1. non-crystalline GeSbTeSe (atomic ratio Ge:Sb:Te:Se = 5:17:32:46): r2SCAN+rVV10 (remark: a learned potential made the glass) density 5.18 g/cm³
2. amorphous Hf70Ba30 oxide: r2SCAN+rVV10 (remark: a learned potential made the glass; this method failed its lab check; its conductivities tend to be low) Allen-Feldman thermal conductivity (100 K) 0.338 W/(m K), Allen-Feldman thermal conductivity (150 K) 0.443 W/(m K), Allen-Feldman thermal conductivity (200 K) 0.521 W/(m K), Allen-Feldman thermal conductivity (250 K) 0.577 W/(m K), Allen-Feldman thermal conductivity (400 K) 0.665 W/(m K), Allen-Feldman thermal conductivity (500 K) 0.692 W/(m K)
3. non-crystalline Si–Ta–O (30.6 at.% Si, 2.3 at.% Ta and 67.1 at.% O): HSE06 (remark: a learned potential made the glass) calculated gap with tail states 6.073 eV
4. amorphous C56H44 at 1.779 g/cm³: r2SCAN+rVV10 (remark: a learned potential made the glass; this method failed its lab check; its conductivities tend to be low) Allen-Feldman thermal conductivity (100 K) 0.356 W/(m K), Allen-Feldman thermal conductivity (150 K) 0.538 W/(m K), Allen-Feldman thermal conductivity (200 K) 0.688 W/(m K), Allen-Feldman thermal conductivity (250 K) 0.812 W/(m K), Allen-Feldman thermal conductivity (400 K) 1.07 W/(m K), Allen-Feldman thermal conductivity (500 K) 1.18 W/(m K)